Simulation summary

Within r2SCAN, a substitutional Ag impurity at the Al site (AgAl) in ordered In0.5Al0.5P [P-4m2, No. 115] is found to have a Bader charge of the Ag atom (defect charge -2) of 0.14 e. Within r2SCAN, Ag on Ti's site in tetragonal BaTiO3 [P4mm] (remark: the perfect host is probably unstable at 0 K; this charge state isn't settled) is found to have a Bader charge of the Ag atom (defect charge -1) of 1.23 e. Within r2SCAN+rVV10, Ag at an interstitial site (Ag(i)) in rhombohedral Bi2Se3 [R-3m, No. 166] is found to have a Bader charge of the Ag atom (defect charge +1) of 0.39 e.